Calculated properties

crystal & symmetry & case & theory & result \\
\hline
TaNb$_3$Rh$_4$In$_2$ & Amm2 & - & LDA & density of states within about 0.4 eV of the Fermi level 0.808 states/eV per atom \\
Pt3CdAg & P2/m & - & optB88-vdW & density of states within about 0.4 eV of the Fermi level 0.627 states/eV per atom; energy of mixing from Pt3Ag2 and Pt3Cd2 in the R-3m structure -36.67 meV/atom \\
Sr$_2$IrCd & Cm & - & HISS & density of states within about 0.4 eV of the Fermi level 0.525 states/eV per atom \\
Mo$_2$IrAl$_9$ & P312 & - & MS-PBEl & density of states within about 0.4 eV of the Fermi level 0.320 states/eV per atom \\
cobalt monosilicide & Pnma & - & HISS & density of states within about 0.4 eV of the Fermi level 0.188 states/eV per atom \\
SrCo3Ga2 & P6/mmm & - & PBEsol+SOC & density of states within about 0.4 eV of the Fermi level 1.225 states/eV per atom; largest spin moment on one atom 0.817 μB; largest orbital moment on one atom, in size 0.093 μB \\
TaNb$_3$Mn$_2$ & Fmm2 & - & r²SCAN & density of states within about 0.4 eV of the Fermi level 1.012 states/eV per atom; spin polarisation near the Fermi level -7.02 %; highest zone-centre vibration of the computed cell 289.5 cm⁻¹; largest spin moment on one atom 2.187 μB; energy of mixing from Nb2Mn and Ta2Mn in the I4/mcm structure 0.810 meV/atom \\
Zr3PtSe8 & P-3m1 & at 6 GPa & r2SCAN+rVV10 & density of states within about 0.4 eV of the Fermi level 0.168 states/eV per atom \\